Computed values

formula, symmetry, system, measured, method, result
ReCo3Al4, R-3m, -, -, r2SCAN meta-GGA, total magnetic moment per atom 0.00 μ_B/atom
tetragonal SrPb4Bi5Cu5O10Se5, "P4/n, tetragonal", -, -, r2SCAN+rVV10, ionisation energy of a free-standing layer 2.13 eV; vacuum level difference across the freestanding monolayer 0.00 eV; theoretical band gap increase from bulk to freestanding monolayer 0.20 eV; net sheet magnetisation of a free-standing layer 0 μB per nm²; exfoliation energy (E_exf) 30.3 meV Å⁻²
tetragonal TiAu2, "I4/mmm, tetragonal", without spin polarization, -, r2SCAN meta-GGA, mass density 14.55 g/cc; cohesive energy of the solid 4.31 eV/atom; electronic density of states at the Fermi level N(EF) 0.708 per eV per atom
orthorhombic CoAl4, "Cmmm, orthorhombic", -, -, r2SCAN meta-GGA, elastic shear modulus 75 GPa; modulus of elasticity 185 GPa
tetragonal BeGa2GeAs4, "I-42m, tetragonal", -, -, HSE06 hybrid DFT, total magnetic moment per atom 0.00 μ_B/atom
ThPd2Si2, I4/mmm, -, -, r2SCAN meta-GGA, elastic shear modulus 68 GPa; modulus of elasticity 179 GPa
triclinic Li3Y7Ge2S8, "P1, triclinic", -, -, an optimally tuned hybrid (PBE-based), tuned short-range exact-exchange mixing parameter 18.0 %; quadratic spread of the Wannier function used to tune the functional 8.70 Å²
HgZn3Te4, I-42m, -, -, HSE06 with spin-orbit coupling, theoretical band gap 1.33 eV
orthorhombic Ac2SiO4Te, "Pbcm, orthorhombic", -, -, HSE06 hybrid DFT, theoretical direct gap Eg^dir 3.46 eV; theoretical Eg^SOC 3.35 eV
hexagonal SrBe3O4, "P-62c, hexagonal", -, -, "RPA on RPBE's orbitals, for r2SCAN's lowest face", surface energy in the random phase approximation 0.99 J m⁻²
alpha-quartz GeO2, -, -, "density 4.28 g/cm³ (hexagonal quartz-like), cohesive energy 4.9094 eV per atom (hexagonal, 0 K)", r2SCAN meta-GGA, mass density 4.25 g/cc; E_compound − E_competing phases 58 meV per atom; cohesive energy of the solid 4.95 eV/atom
rhombohedral In8Ga24BiP31, "R3m, rhombohedral", -, -, r2SCANh, theoretical Eg^SOC 1.72 eV; mass density 4.49 g/cc; E_compound − E_competing phases 42 meV per atom